Calculated properties

the reaction of H3PO4 with Ti(OH)3–OTi(OH)3 (model compound for TiO2) that cleaves the Ti–O linkage in aqueous solution (explicit solvation by 3 further H2O, 1 mol dm⁻³ etchant, mechanism in which the metal first coordinates the new ligand) was studied in r2SCAN-D4/SMD//B3LYP-D4 (remark: this method missed its lab check; includes the metal's uptake of water; the metal may hold too few waters; forms with a further bridge, which can be much lower, were left out), where its Gibbs energy of the reactant complex relative to the separated reactants (25 °C) equals -12.8 kJ/mol, its Gibbs energy of the first transition state relative to the separated reactants (Ti-O forms, 25 °C) equals -1.9 kJ/mol, its Gibbs energy of the first intermediate relative to the separated reactants (with the bond whole and a new group other than water on the metal, 25 °C) equals -25.6 kJ/mol, its Gibbs energy of the second transition state relative to the separated reactants (Ti-O forms, 25 °C) equals -21.5 kJ/mol, its Gibbs energy of the second intermediate relative to the separated reactants (with the bond whole and a new group other than water on the metal, 25 °C) equals -43.5 kJ/mol and its Gibbs energy of the third transition state relative to the separated reactants (H transfer, 25 °C) equals -8.8 kJ/mol.
the aqueous cleavage of the Hf-O bond of Hf(OH)3-OY(OH)2(H2O) (a cluster model of doped or mixed HfO2) by HF (explicit solvation by 3 further H2O, 1 mol dm⁻³ etchant, mechanism in which the metal first coordinates the new ligand) was studied in ωB97M-V/C-PCM//B3LYP-D4 (remark: this method missed its lab check; includes the metal's uptake of water; the metal may hold too few waters; forms with a further bridge, which can be much lower, were left out), where its Gibbs energy of the reactant complex relative to the separated reactants (25 °C) equals -139.3 kJ/mol, its Gibbs energy of the first transition state relative to the separated reactants (Hf-F forms, 25 °C) equals -118.6 kJ/mol, its Gibbs energy of the intermediate relative to the separated reactants (with the bond whole and a new group other than water on the metal, 25 °C) equals -183.2 kJ/mol, its Gibbs energy of the second transition state relative to the separated reactants (Hf-O breaks, 25 °C) equals -114.4 kJ/mol and its Gibbs energy of the product complex relative to the separated reactants (25 °C) equals -163.0 kJ/mol.
Within LC-ωPBE-D3(BJ)/SMD//B3LYP-D4, the GeH(SiH3)F-SiH3 + CH3C(O)OOH reaction in water (Ge-Si bond oxidation, cluster model of SiGe) (stepwise oxidative pathway, 1 M etchant, 3 added explicit waters) (remark: this method missed its lab check) is found to have a Gibbs energy of the reactant complex relative to the separated reactants (25 °C) of 19.7 kJ/mol, a Gibbs energy of the first transition state relative to the separated reactants (Si-O forms and 3 H transfers, 25 °C) of 79.8 kJ/mol, a Gibbs energy of the intermediate relative to the separated reactants (with the bond whole, 25 °C) of 83.4 kJ/mol, a Gibbs energy of the second transition state relative to the separated reactants (Ge-O forms, Ge-Si breaks, O-O breaks and H transfer, 25 °C) of 108.3 kJ/mol and a Gibbs energy of the product complex relative to the separated reactants (25 °C) of -430.1 kJ/mol.
Within PBE0-D3(BJ)/SMD//B3LYP-D4, Si–C bond cleavage by aqueous NH2O⁻ in the low-k organosilicate cluster model SiF3-CH3 (microsolvated by 3 extra waters, 1 mol/L etchant, associative route) (remark: this method missed its lab check) is found to have a Gibbs energy of the reactant complex relative to the separated reactants (25 °C) of 30.7 kJ/mol, a Gibbs energy of the first transition state relative to the separated reactants (Si-O forms and H transfer, 25 °C) of 35.3 kJ/mol, a Gibbs energy of the first intermediate relative to the separated reactants (adduct, 25 °C) of -49.4 kJ/mol, a Gibbs energy of the second transition state relative to the separated reactants (Si-O forms and H transfer, 25 °C) of 82.2 kJ/mol, a Gibbs energy of the second intermediate relative to the separated reactants (adduct, 25 °C) of -9.5 kJ/mol and a Gibbs energy of the third transition state relative to the separated reactants (Si-C breaks and H transfer, 25 °C) of 57.0 kJ/mol.
Within PBE0-D3(BJ)/SMD//B3LYP-D4, the aqueous-phase reaction of two molecules of HF with the low-k SiCOH model cluster Si(CH3)(OH)2–OSiH3 that breaks the Si–O bond (3 additional explicit water molecules, 1 M preassociated etchant, associative pathway) (remark: this method missed its lab check) is found to have a Gibbs energy of the reactant complex relative to the separated reactants (25 °C) of 21.5 kJ/mol, a Gibbs energy of the first transition state relative to the separated reactants (Si-F forms, 25 °C) of 72.2 kJ/mol, a Gibbs energy of the first intermediate relative to the separated reactants (adduct, 25 °C) of 57.3 kJ/mol, a Gibbs energy of the second transition state relative to the separated reactants (3 H transfers, 25 °C) of 59.5 kJ/mol, a Gibbs energy of the second intermediate relative to the separated reactants (adduct, 25 °C) of 51.1 kJ/mol and a Gibbs energy of the product complex relative to the separated reactants (25 °C) of 11.5 kJ/mol.
Within ωB97M-V/SMD//B3LYP-D4, the aqueous cleavage of the As-O bond of As(OH)2-OAs(OH)2 (a cluster model of the native oxide of a III-V compound of As) by F⁻ (microsolvated by 3 extra waters, 1 mol/L etchant, associative route) (remark: this method missed its lab check) is found to have a Gibbs energy of the reactant complex relative to the separated reactants (25 °C) of 16.2 kJ/mol, a Gibbs energy of the intermediate relative to the separated reactants (adduct, 25 °C) of 54.5 kJ/mol, a Gibbs energy of the second transition state relative to the separated reactants (As-O breaks, 25 °C) of 63.3 kJ/mol and a Gibbs energy of the product complex relative to the separated reactants (25 °C) of 36.1 kJ/mol.
the aqueous cleavage of the Ge-S bond of Ge(OH)3-SGeH3 (a cluster model of sulfur-passivated germanium) by water (associative pathway in pure water, 3 extra explicit H2O) was studied in PBE0-D3(BJ)/SMD//B3LYP-D4 (remark: this method missed its lab check), where its Gibbs energy of the reactant complex relative to the separated reactants (25 °C) equals 8.4 kJ/mol, its Gibbs energy of the first transition state relative to the separated reactants (Ge-O forms and 2 H transfers, 25 °C) equals 63.0 kJ/mol, its Gibbs energy of the intermediate relative to the separated reactants (adduct, 25 °C) equals 66.6 kJ/mol, its Gibbs energy of the second transition state relative to the separated reactants (Ge-S breaks, 25 °C) equals 82.2 kJ/mol and its Gibbs energy of the product complex relative to the separated reactants (25 °C) equals 32.6 kJ/mol.
Within ωB97M-V/C-PCM//B3LYP-D4, Si-H oxidation of Si(OH)2F-H by HO2⁻(aq) (stepwise oxidative pathway, 1 M etchant, 3 added explicit waters) (remark: this method missed its lab check) is found to have a Gibbs energy of the reactant complex relative to the separated reactants (25 °C) of -32.3 kJ/mol, a Gibbs energy of the first transition state relative to the separated reactants (Si-O forms, 25 °C) of 3.0 kJ/mol, a Gibbs energy of the intermediate relative to the separated reactants (adduct, 25 °C) of -33.6 kJ/mol and a Gibbs energy of the product complex relative to the separated reactants (25 °C) of -470.0 kJ/mol.
the aqueous cleavage of the Sn-O bond of Sn(CH3)(OH)2-OSn(OH)2CH3 (a cluster model of a tin-oxo resist) by H2PO4⁻ (explicit solvation by 3 further H2O, 1 mol dm⁻³ etchant, mechanism in which the metal first coordinates the new ligand) was studied in ωB97M-V/C-PCM//B3LYP-D4 (remark: this method missed its lab check; includes the metal's uptake of water; the metal may hold too few waters; forms with a further bridge, which can be much lower, were left out), where its Gibbs energy of the reactant complex relative to the separated reactants (25 °C) equals -16.4 kJ/mol, its Gibbs energy of the first intermediate relative to the separated reactants (with the bond whole and a new group other than water on the metal, 25 °C) equals -52.5 kJ/mol, its Gibbs energy of the second intermediate relative to the separated reactants (with the bond whole and a new group other than water on the metal, 25 °C) equals -30.1 kJ/mol, its Gibbs energy of the third transition state relative to the separated reactants (Sn-O breaks, 25 °C) equals -12.2 kJ/mol and its Gibbs energy of the product complex relative to the separated reactants (25 °C) equals -10.9 kJ/mol.
Within ωB97M-V/C-PCM//B3LYP-D4, aqueous Si-N scission with HF2⁻ as the etching species (Si(CH3)(NH2)2-NHSiH3 cluster for SiCN) (microsolvated by 3 extra waters, 1 mol/L etchant, associative route) (remark: this method missed its lab check) is found to have a Gibbs energy of the reactant complex relative to the separated reactants (25 °C) of 37.5 kJ/mol, a Gibbs energy of the first transition state relative to the separated reactants (Si-F forms, 25 °C) of 52.2 kJ/mol, a Gibbs energy of the first intermediate relative to the separated reactants (adduct, 25 °C) of -8.8 kJ/mol, a Gibbs energy of the second intermediate relative to the separated reactants (adduct, 25 °C) of 63.4 kJ/mol, a Gibbs energy of the third intermediate relative to the separated reactants (adduct, 25 °C) of 23.7 kJ/mol and a Gibbs energy of the fourth transition state relative to the separated reactants (Si-N breaks, 25 °C) of 39.1 kJ/mol.
the aqueous cleavage of the Si-H bond of Si-H on the dimer of a nine-atom cage cut from Si(100) and capped with H (a cluster model of silicon) by OH⁻ (3 further explicit waters, etchant at 1 mol/L, associative path) was studied in ωB97M-V/C-PCM//B3LYP-D4 (remark: this method missed its lab check), where its Gibbs energy of the reactant complex relative to the separated reactants (25 °C) equals 37.0 kJ/mol, its Gibbs energy of the first transition state relative to the separated reactants (Si-O forms, 25 °C) equals 45.4 kJ/mol, its Gibbs energy of the first intermediate relative to the separated reactants (adduct, 25 °C) equals 22.5 kJ/mol, its Gibbs energy of the second transition state relative to the separated reactants (Si-H breaks, 25 °C) equals 67.7 kJ/mol, its Gibbs energy of the second intermediate relative to the separated reactants (with the bond broken and a new group on the center, 25 °C) equals 59.4 kJ/mol and its Gibbs energy of the product complex relative to the separated reactants (25 °C) equals -61.8 kJ/mol.
the silicon nitride wet-etch step in which water, aided by H3PO4, cleaves the Si-N bond of the model cluster SiF3-N(SiH3)2 in aqueous solution (microsolvated by 3 extra waters, 1 mol/L etchant, associative route) was studied in r2SCAN-D4/SMD//B3LYP-D4 (remark: this method missed its lab check), where its Gibbs energy of the reactant complex relative to the separated reactants (25 °C) equals 21.4 kJ/mol, its Gibbs energy of the first transition state relative to the separated reactants (Si-O forms, 25 °C) equals 36.5 kJ/mol, its Gibbs energy of the first intermediate relative to the separated reactants (adduct, 25 °C) equals 13.1 kJ/mol, its Gibbs energy of the second intermediate relative to the separated reactants (adduct, 25 °C) equals 24.3 kJ/mol, its Gibbs energy of the third transition state relative to the separated reactants (H transfer, 25 °C) equals 28.2 kJ/mol and its Gibbs energy of the third intermediate relative to the separated reactants (adduct, 25 °C) equals 8.0 kJ/mol.
the aqueous oxidation of the Ge-H bond of GeH(GeH3)2-H (a cluster model of germanium) by H2O2 with H3O⁺ (3 further explicit waters, etchant at 1 mol/L, its parts already together, one-step oxidation) was studied in r2SCAN-D4/SMD//B3LYP-D4 (remark: this method missed its lab check), where its Gibbs energy of the reactant complex relative to the separated reactants (25 °C) equals 20.3 kJ/mol, its Gibbs energy of the transition state relative to the separated reactants (Ge-O forms, H-O forms, Ge-H breaks, O-O breaks and H transfer, 25 °C) equals 71.0 kJ/mol and its Gibbs energy of the product complex relative to the separated reactants (25 °C) equals -351.2 kJ/mol.
the reaction of H3O⁺(aq) with the SiO2 model cluster Si(OSiH3)(OH)F-OSiH3 that hydrolyzes the Si–O bond (microsolvated by 3 extra waters, 1 mol/L etchant, associative route) was studied in ωB97M-V/SMD//B3LYP-D4 (remark: this method missed its lab check; probably too high, as the hydronium must stay beside the bond), where its Gibbs energy of the reactant complex relative to the separated reactants (25 °C) equals 39.2 kJ/mol, its Gibbs energy of the first transition state relative to the separated reactants (Si-O forms, 25 °C) equals 65.3 kJ/mol, its Gibbs energy of the first intermediate relative to the separated reactants (adduct, 25 °C) equals 64.6 kJ/mol, its Gibbs energy of the second transition state relative to the separated reactants (2 H transfers, 25 °C) equals 83.0 kJ/mol, its Gibbs energy of the second intermediate relative to the separated reactants (adduct, 25 °C) equals 78.5 kJ/mol and its Gibbs energy of the third transition state relative to the separated reactants (Si-O breaks, 25 °C) equals 78.9 kJ/mol.
the Zr–N hydrolysis step in wet etching of surface-oxidized zirconium nitride by aqueous acid (H3O⁺ on the Zr(OH)3-NH2 cluster) (3 more waters included explicitly, 1 mol dm⁻³ etchant, proceeds by hydrolysis) was studied in ωB97M-V/C-PCM//B3LYP-D4 (remark: this method missed its lab check; includes the metal's uptake of water; the metal may hold too few waters), where its Gibbs energy of the reactant complex relative to the separated reactants (25 °C) equals -163.3 kJ/mol, its Gibbs energy of the transition state relative to the separated reactants (Zr-N breaks, 25 °C) equals -92.0 kJ/mol and its Gibbs energy of the product complex relative to the separated reactants (25 °C) equals -147.8 kJ/mol.
aqueous-phase acidic hydrolysis of the silicon–nitrogen bond by H3O⁺ in silicon nitride modeled as the Si(NH2)2F-NHSiH3 cluster (microsolvated by 2 extra waters, 1 mol/L etchant, associative route) was studied in DLPNO-CCSD(T)/CBS//B3LYP-D4 plus ωB97M-V/SMD solvation (remark: this method missed its lab check), where its Gibbs energy of the reactant complex relative to the separated reactants (25 °C) equals -18.2 kJ/mol, its Gibbs energy of the first transition state relative to the separated reactants (Si-O forms, 25 °C) equals -7.9 kJ/mol, its Gibbs energy of the first intermediate relative to the separated reactants (adduct, 25 °C) equals -21.8 kJ/mol, its Gibbs energy of the second transition state relative to the separated reactants (3 H transfers, 25 °C) equals -7.7 kJ/mol, its Gibbs energy of the second intermediate relative to the separated reactants (adduct, 25 °C) equals -86.1 kJ/mol and its Gibbs energy of the third transition state relative to the separated reactants (Si-O forms, 25 °C) equals -60.7 kJ/mol.
the hydrolysis of the Ge-Ge bond in Ge(OH)3-GeH3 (a cluster model of germanium) in aqueous solution (associative pathway in pure water, 3 extra explicit H2O) was studied in ωB97M-V/C-PCM//B3LYP-D4 (remark: this method missed its lab check), where its Gibbs energy of the reactant complex relative to the separated reactants (25 °C) equals 10.1 kJ/mol, its Gibbs energy of the first intermediate relative to the separated reactants (adduct, 25 °C) equals 87.6 kJ/mol, its Gibbs energy of the second transition state relative to the separated reactants (Ge-Ge breaks, 25 °C) equals 159.6 kJ/mol, its Gibbs energy of the second intermediate relative to the separated reactants (with the bond broken and a new group on the center, 25 °C) equals 162.9 kJ/mol, its Gibbs energy of the third transition state relative to the separated reactants (2 H transfers, 25 °C) equals 162.7 kJ/mol and its Gibbs energy of the product complex relative to the separated reactants (25 °C) equals 13.4 kJ/mol.
Within LC-ωPBE-D3(BJ)/SMD//B3LYP-D4, the Ge–H bond-breaking reaction between HF and the GeH(GeH3)2–H cluster model of Ge in water (no further explicit waters, etchant at 1 mol/L, direct path with no adduct) (remark: this method missed its lab check) is found to have a Gibbs energy of the reactant complex relative to the separated reactants (25 °C) of 23.3 kJ/mol, a Gibbs energy of the transition state relative to the separated reactants (Ge-F forms, Ge-H breaks and H transfer, 25 °C) of 176.6 kJ/mol and a Gibbs energy of the product complex relative to the separated reactants (25 °C) of -10.1 kJ/mol.
the tin-oxo resist model compound Sn(CH3)(OH)2-OSn(OH)2CH3 undergoing Sn–O cleavage by H2SO4 in aqueous medium (via initial addition of the incoming ligand to the metal, 1 M etchant as a preformed complex, 3 added explicit waters) was studied in LC-ωPBE-D3(BJ)/SMD//B3LYP-D4 (remark: this method missed its lab check; includes the metal's uptake of water; the metal may hold too few waters; forms with a further bridge, which can be much lower, were left out), where its Gibbs energy of the reactant complex relative to the separated reactants (25 °C) equals -54.9 kJ/mol, its Gibbs energy of the first transition state relative to the separated reactants (Sn-O forms, 25 °C) equals -43.1 kJ/mol, its Gibbs energy of the intermediate relative to the separated reactants (with the bond whole and a new group other than water on the metal, 25 °C) equals -81.9 kJ/mol, its Gibbs energy of the second transition state relative to the separated reactants (Sn-O breaks, 25 °C) equals -54.1 kJ/mol and its Gibbs energy of the product complex relative to the separated reactants (25 °C) equals -58.6 kJ/mol.
Within LC-ωPBE-D3(BJ)/SMD//B3LYP-D4, Si-Si oxidation in SiH2(OH)-Si(SiH3)2GeH3 (SiGe model cluster) by H2O2(aq) (stepwise oxidative pathway, 1 M etchant, 3 added explicit waters) (remark: this method missed its lab check) is found to have a Gibbs energy of the reactant complex relative to the separated reactants (25 °C) of 23.0 kJ/mol, a Gibbs energy of the first intermediate relative to the separated reactants (adduct, 25 °C) of 80.7 kJ/mol, a Gibbs energy of the second intermediate relative to the separated reactants (adduct, 25 °C) of 47.3 kJ/mol, a Gibbs energy of the third transition state relative to the separated reactants (Si-O forms, Si-Si breaks, O-O breaks and H transfer, 25 °C) of 107.7 kJ/mol and a Gibbs energy of the product complex relative to the separated reactants (25 °C) of -468.1 kJ/mol.
the aqueous cleavage of the Si-Si bond of Si(OH)F-Si on an edge of a ten-atom cage cut from silicon and capped with H, as on a (100) face (a cluster model of silicon) by OH⁻ (3 further explicit waters, etchant at 1 mol/L, associative path) was studied in ωB97M-V/C-PCM//B3LYP-D4 (remark: this method missed its lab check), where its Gibbs energy of the reactant complex relative to the separated reactants (25 °C) equals -29.4 kJ/mol, its Gibbs energy of the first transition state relative to the separated reactants (Si-O forms and H transfer, 25 °C) equals 23.6 kJ/mol, its Gibbs energy of the first intermediate relative to the separated reactants (adduct, 25 °C) equals -35.4 kJ/mol, its Gibbs energy of the second transition state relative to the separated reactants (Si-Si breaks, 25 °C) equals -37.8 kJ/mol, its Gibbs energy of the second intermediate relative to the separated reactants (with the bond broken and a new group on the center, 25 °C) equals -53.8 kJ/mol and its Gibbs energy of the third transition state relative to the separated reactants (H transfer, 25 °C) equals -36.5 kJ/mol.
Within PBE0-D3(BJ)/SMD//B3LYP-D4, the aqueous oxidation of the Si-Si bond of Si(SiH3)2(OH)-SiH3 (a cluster model of silicon) by peracetic acid with HF (3 extra waters included explicitly, relative to the preassociated etchant at 1 M, multistep oxidation path) (remark: this method missed its lab check) is found to have a Gibbs energy of the reactant complex relative to the separated reactants (25 °C) of 17.4 kJ/mol, a Gibbs energy of the first transition state relative to the separated reactants (Si-O forms and H transfer, 25 °C) of 84.1 kJ/mol, a Gibbs energy of the intermediate relative to the separated reactants (adduct, 25 °C) of 72.8 kJ/mol, a Gibbs energy of the second transition state relative to the separated reactants (Si-O forms, Si-Si breaks and O-O breaks, 25 °C) of 75.8 kJ/mol and a Gibbs energy of the product complex relative to the separated reactants (25 °C) of -481.0 kJ/mol.
SiH(GeH3)F-H + OH⁻ (aqueous Si-H cleavage, SiGe cluster model) (microsolvated by 3 extra waters, 1 mol/L etchant, associative route) was studied in PBE0-D3(BJ)/SMD//B3LYP-D4 (remark: this method missed its lab check), where its Gibbs energy of the reactant complex relative to the separated reactants (25 °C) equals 33.2 kJ/mol, its Gibbs energy of the first intermediate relative to the separated reactants (adduct, 25 °C) equals -16.2 kJ/mol, its Gibbs energy of the second intermediate relative to the separated reactants (with the bond broken and a new group on the center, 25 °C) equals 8.4 kJ/mol and its Gibbs energy of the product complex relative to the separated reactants (25 °C) equals -90.5 kJ/mol.
Within PBE0-D3(BJ)/SMD//B3LYP-D4, F⁻-mediated splitting of SiH(GeH3)F-GeH3 (SiGe model cluster) at its Si–Ge bond under aqueous conditions (microsolvated by 3 extra waters, 1 mol/L etchant, associative route) (remark: this method missed its lab check) is found to have a Gibbs energy of the reactant complex relative to the separated reactants (25 °C) of 35.0 kJ/mol, a Gibbs energy of the first intermediate relative to the separated reactants (adduct, 25 °C) of 9.5 kJ/mol, a Gibbs energy of the second transition state relative to the separated reactants (Si-Ge breaks, 25 °C) of 51.6 kJ/mol, a Gibbs energy of the second intermediate relative to the separated reactants (with the bond broken and a new group on the center, 25 °C) of 46.7 kJ/mol, a Gibbs energy of the third intermediate relative to the separated reactants (with the bond broken and a new group on the center, 25 °C) of 44.4 kJ/mol and a Gibbs energy of the fourth transition state relative to the separated reactants (H transfer, 25 °C) of 42.9 kJ/mol.
Within LC-ωPBE-D3(BJ)/SMD//B3LYP-D4, the reaction of aqueous HCl with Ga(OH)2(H2O)-OSn(OH)3 (a model cluster for oxides of In, Ga, Zn or Sn, including IGZO and ITO) that breaks the Ga-O bond (via initial addition of the incoming ligand to the metal, 1 M etchant as a preformed complex, 3 added explicit waters) (remark: this method missed its lab check; includes the metal's uptake of water; the metal may hold too few waters; forms with a further bridge, which can be much lower, were left out) is found to have a Gibbs energy of the reactant complex relative to the separated reactants (25 °C) of -87.1 kJ/mol, a Gibbs energy of the first transition state relative to the separated reactants (Ga-Cl forms and H transfer, 25 °C) of -76.7 kJ/mol, a Gibbs energy of the intermediate relative to the separated reactants (with the bond whole and a new group other than water on the metal, 25 °C) of -99.4 kJ/mol and a Gibbs energy of the product complex relative to the separated reactants (25 °C) of -97.7 kJ/mol.
Si–N scission by H3PO4(aq) at Si(NH2)2-NH in cyclo-Si(NH2)2NH(SiH2NH) (Si3N4 cluster model) (microsolvated by 3 extra waters, 1 mol/L etchant, associative route) was studied in PBE0-D3(BJ)/SMD//B3LYP-D4 (remark: this method missed its lab check), where its Gibbs energy of the reactant complex relative to the separated reactants (25 °C) equals -13.5 kJ/mol, its Gibbs energy of the first transition state relative to the separated reactants (Si-O forms, 25 °C) equals 5.1 kJ/mol, its Gibbs energy of the first intermediate relative to the separated reactants (adduct, 25 °C) equals -44.5 kJ/mol, its Gibbs energy of the second intermediate relative to the separated reactants (adduct, 25 °C) equals -97.5 kJ/mol, its Gibbs energy of the third transition state relative to the separated reactants (Si-N breaks, 25 °C) equals -90.2 kJ/mol and its Gibbs energy of the product complex relative to the separated reactants (25 °C) equals -164.1 kJ/mol.
Within ωB97M-V/SMD//B3LYP-D4, the reaction of H3O⁺(aq) with the GaAs model cluster Ga(OH)2(H2O)-AsH2 that hydrolyzes the Ga–As bond (2 more waters included explicitly, 1 mol dm⁻³ etchant, proceeds by hydrolysis) (remark: this method missed its lab check; includes the metal's uptake of water; the metal may hold too few waters) is found to have a Gibbs energy of the reactant complex relative to the separated reactants (25 °C) of -22.8 kJ/mol, a Gibbs energy of the first transition state relative to the separated reactants (3 H transfers, 25 °C) of 49.9 kJ/mol, a Gibbs energy of the intermediate relative to the separated reactants (with the bond whole and no new group other than water on the metal, 25 °C) of 12.9 kJ/mol and a Gibbs energy of the product complex relative to the separated reactants (25 °C) of -1.6 kJ/mol.
the reaction of H3O⁺(aq) with the InAs model cluster InCl2(H2O)-AsH2 that hydrolyzes the In–As bond (3 more waters included explicitly, 1 mol dm⁻³ etchant, proceeds by hydrolysis) was studied in ωB97M-V/SMD//B3LYP-D4 (remark: this method missed its lab check; includes the metal's uptake of water; the metal may hold too few waters), where its Gibbs energy of the reactant complex relative to the separated reactants (25 °C) equals 30.4 kJ/mol, its Gibbs energy of the first transition state relative to the separated reactants (H transfer, 25 °C) equals 77.5 kJ/mol, its Gibbs energy of the intermediate relative to the separated reactants (with the bond whole and no new group other than water on the metal, 25 °C) equals 14.0 kJ/mol and its Gibbs energy of the product complex relative to the separated reactants (25 °C) equals 14.0 kJ/mol.
the wet chemical oxidation of the Si-Si bond in silicon (cluster model SiH(OH)2-SiH3) by aqueous HO2⁻ (stepwise oxidative pathway, 1 M etchant, 3 added explicit waters) was studied in r2SCAN-D4/SMD//B3LYP-D4 (remark: this method missed its lab check), where its Gibbs energy of the reactant complex relative to the separated reactants (25 °C) equals -21.7 kJ/mol, its Gibbs energy of the first transition state relative to the separated reactants (Si-O forms, 25 °C) equals 7.4 kJ/mol, its Gibbs energy of the intermediate relative to the separated reactants (adduct, 25 °C) equals -9.8 kJ/mol, its Gibbs energy of the second transition state relative to the separated reactants (Si-O forms, Si-Si breaks, O-O breaks and H transfer, 25 °C) equals -17.3 kJ/mol and its Gibbs energy of the product complex relative to the separated reactants (25 °C) equals -552.5 kJ/mol.
the aqueous cleavage of the Si-O bond of Si(OSiH3)(OH)2-OSiH3 (a cluster model of SiO2) by F⁻ with NH4⁺ (3 further explicit waters, etchant at 1 mol/L, its parts already together, associative path) was studied in ωB97M-V/C-PCM//B3LYP-D4 (remark: this method missed its lab check), where its Gibbs energy of the reactant complex relative to the separated reactants (25 °C) equals 10.5 kJ/mol, its Gibbs energy of the first transition state relative to the separated reactants (Si-F forms, 25 °C) equals 40.4 kJ/mol, its Gibbs energy of the intermediate relative to the separated reactants (adduct, 25 °C) equals 21.3 kJ/mol, its Gibbs energy of the second transition state relative to the separated reactants (Si-O breaks, 25 °C) equals 64.6 kJ/mol and its Gibbs energy of the product complex relative to the separated reactants (25 °C) equals 33.7 kJ/mol.
Within ωB97M-V/SMD//B3LYP-D4, aqueous Si-Ge scission with OH⁻ as the etching species (SiH(OH)2-GeH3 cluster for SiGe) (microsolvated by 3 extra waters, 1 mol/L etchant, associative route) (remark: this method missed its lab check) is found to have a Gibbs energy of the reactant complex relative to the separated reactants (25 °C) of -9.7 kJ/mol, a Gibbs energy of the first transition state relative to the separated reactants (Si-O forms, 25 °C) of 35.5 kJ/mol, a Gibbs energy of the first intermediate relative to the separated reactants (adduct, 25 °C) of 1.9 kJ/mol, a Gibbs energy of the second intermediate relative to the separated reactants (with the bond broken and a new group on the center, 25 °C) of -50.5 kJ/mol, a Gibbs energy of the third transition state relative to the separated reactants (H transfer, 25 °C) of -23.9 kJ/mol and a Gibbs energy of the product complex relative to the separated reactants (25 °C) of -112.8 kJ/mol.
the aqueous SiCl3-Cl + H2O reaction (Si–Cl cleavage assisted by HF) (microsolvated by 3 extra waters, 1 mol/L etchant, associative route) was studied in PBE0-D3(BJ)/SMD//B3LYP-D4 (remark: this method missed its lab check), where its Gibbs energy of the reactant complex relative to the separated reactants (25 °C) equals 36.2 kJ/mol, its Gibbs energy of the first transition state relative to the separated reactants (Si-F forms and H transfer, 25 °C) equals 58.7 kJ/mol, its Gibbs energy of the first intermediate relative to the separated reactants (adduct, 25 °C) equals 3.3 kJ/mol, its Gibbs energy of the second transition state relative to the separated reactants (Si-O forms, 25 °C) equals 25.6 kJ/mol, its Gibbs energy of the second intermediate relative to the separated reactants (adduct, 25 °C) equals 7.0 kJ/mol and its Gibbs energy of the third transition state relative to the separated reactants (Si-F breaks and 2 H transfers, 25 °C) equals 61.9 kJ/mol.